Q: What does DFT-r2SCAN give for LaMgAgAu (F-43m)?
A: The DOS(EF) (with SOC) is 0.85 per eV per atom.

Q: What does DFT-r2SCAN give for F12Hg3MgRb2 (R-3m, no. 166)?
A: The DOS(EF) (with SOC) is 0.29 per eV per atom.

Task: estimate the DFT-r2SCAN result for Ca2Ir2Mg (C2/c, no. 15).
Answer: DOS(EF) (with SOC) 0.57 per eV per atom and E_coh with spin-orbit coupling 4.11 eV per atom

Q: What does DFT-r2SCAN give for InPt2RhY3Zn2 (Amm2, no. 38)?
A: The DOS(EF) (with SOC) is 0.70 per eV per atom.

Q: What does DFT-r2SCAN give for AuGaNbZn (Pmmm, no. 47)?
A: The DOS(EF) (with SOC) is 0.36 per eV per atom.

Q: What does DFT-r2SCAN give for Cu3NiPt (Pnma, no. 62)?
A: The DOS(EF) (with SOC) is 0.62 per eV per atom and the E_coh with spin-orbit coupling is 4.34 eV per atom.

Task: estimate the DFT-r2SCAN result for MnPd6Au12 (R-3).
Answer: DOS(EF) (with SOC) 0.28 per eV per atom

Q: What does DFT-r2SCAN give for Ga3Ir2Sc (Cmcm, no. 63)?
A: The DOS(EF) (with SOC) is 0.37 per eV per atom.

Task: estimate the DFT-r2SCAN result for PbTiS2 (R-3m).
Answer: DOS(EF) (with SOC) 0.58 per eV per atom

Q: What does DFT-r2SCAN give for HfFeB3 (Cmcm)?
A: The DOS(EF) (with SOC) is 0.20 per eV per atom and the E_coh with spin-orbit coupling is 6.49 eV per atom.

Task: estimate the r2SCAN+rVV10 result for Td-MoTe2.
Answer: DOS(EF) (with SOC) 0.20 per eV per atom

Task: estimate the DFT-r2SCAN result for BiHfZr2 (I-4, no. 82).
Answer: DOS(EF) (with SOC) 0.55 per eV per atom

Q: What does r2SCAN+rVV10 give for CsTl2CuCl5 (I4/mcm)?
A: The DOS(EF) (with SOC) is 0.33 per eV per atom.

Task: estimate the DFT-r2SCAN result for C3Cr4Ge3Ta2 (C2/c, no. 15).
Answer: DOS(EF) (with SOC) 0.55 per eV per atom

Task: estimate the DFT-r2SCAN result for Mg4IrPd2 (R-3m).
Answer: DOS(EF) (with SOC) 0.31 per eV per atom

Q: What does r2SCAN+rVV10 give for LaSb3Y2 (P-3m1, no. 164)?
A: The DOS(EF) (with SOC) is 0.12 per eV per atom.

Q: What does DFT-r2SCAN give for Ca3GaPt3 (Cmcm, no. 63)?
A: The DOS(EF) (with SOC) is 0.39 per eV per atom.

Task: estimate the DFT-r2SCAN result for AgAu2Mg3Sc2 (P-4m2, no. 115).
Answer: DOS(EF) (with SOC) 0.48 per eV per atom

Task: estimate the DFT-r2SCAN result for CaHf2N3 (P6_3/mmc, no. 194).
Answer: DOS(EF) (with SOC) 0.18 per eV per atom and E_coh with spin-orbit coupling 6.59 eV per atom

Q: What does DFT-r2SCAN give for Sr2Au4Zn3Sn (P-4m2)?
A: The DOS(EF) (with SOC) is 0.34 per eV per atom.

Q: What does DFT-r2SCAN give for Ca2Pt4Sb3Sn (P-4m2, no. 115)?
A: The DOS(EF) (with SOC) is 0.47 per eV per atom.

Task: estimate the DFT-r2SCAN result for ThGa (Pnma).
Answer: DOS(EF) (with SOC) 0.74 per eV per atom

Task: estimate the DFT-r2SCAN result for AuPd (Pm-3m, no. 221).
Answer: DOS(EF) (with SOC) 0.64 per eV per atom

Task: estimate the DFT-r2SCAN result for AuCu (Pm-3m, no. 221).
Answer: DOS(EF) (with SOC) 0.29 per eV per atom

Q: What does DFT-r2SCAN give for FeMn2NSn (P4/mmm, no. 123)?
A: The DOS(EF) (with SOC) is 0.35 per eV per atom.

Q: What does DFT-r2SCAN give for AgPd9Pt2 (P4/mmm, no. 123)?
A: The DOS(EF) (with SOC) is 1.51 per eV per atom.

Q: What does DFT-r2SCAN give for Zr2PdPt3Si4 (P-4m2)?
A: The DOS(EF) (with SOC) is 0.34 per eV per atom.

Q: What does DFT-r2SCAN give for Au5Pd4Y (C2/m, no. 12)?
A: The DOS(EF) (with SOC) is 0.32 per eV per atom.

Task: estimate the DFT-r2SCAN result for Ba2In2Sn3 (C2/m, no. 12).
Answer: DOS(EF) (with SOC) 0.39 per eV per atom

Task: estimate the r2SCAN+rVV10 result for AgBr9Cs3Tl2 (P-3m1, no. 164).
Answer: DOS(EF) (with SOC) 0.09 per eV per atom

Task: estimate the r2SCAN+rVV10 result for ScTe2 (C2/m, no. 12).
Answer: DOS(EF) (with SOC) 0.14 per eV per atom

Task: estimate the DFT-r2SCAN result for Al6La2PtSi4 (R-3m, no. 166).
Answer: DOS(EF) (with SOC) 0.25 per eV per atom and E_coh with spin-orbit coupling 4.68 eV per atom